DFT results

Compound & Space group & System & Functional & Remark & Surface energy [J/m²] \\
\hline
AlB2P2As(11-20) surface & P3m1 & 10.0 Å film & r2SCAN & doubtful: it includes the strain energy of another functional's geometry & 0.6 \\
AuYS2 & P3m1 & (11-20) surface, 4.4 Å film & PET-OMAD-S (machine-learned potential) & doubtful: the cells may differ in a second way, such as a distortion that only some of them made, so their differences needn't come from the stated change & 0.3 \\
beta-MoB(0 0 1) surface & - & 9.2 Å film & r2SCAN & doubtful: it includes the strain energy of another functional's geometry & 3.6 \\
PbCdSeTe(11-20) surface & R3m & 8.7 Å film & PET-OMat-S (machine-learned potential) & - & 0.1 \\
CsMn2P2(1 0 1) surface & I4/mmm & 3.7 Å film & PBE & - & 0.8 \\
orthorhombic TaNi3(1 0 0) surface & - & 4.3 Å film & EAM (force field) & - & 2.1 \\
AuSn2(1 0 0) surface & Pbca & 3.5 Å film & PBEsol & - & 0.6 \\
Ti2CN(1 1 0) surface & P4/mmm & 10.7 Å film & optB88-vdW & doubtful: it includes the strain energy of another functional's geometry & 1.7 \\
HfVSi4 & Amm2 & (010) surface, 5.4 Å film & r2SCAN & - & 1.9 \\
NaTl(0 0 1) surface & Fd-3m & 9.6 Å film & PBE & - & 0.4 \\
BaSeS3(1 0 0) surface & P2_1/m & 16.3 Å film & PBEsol+D3(BJ) & doubtful: it includes the strain energy of another functional's geometry & 0.5 \\
Al2In2BP5 & Cm & (010) surface, 5.8 Å film & r2SCAN & - & 0.8 \\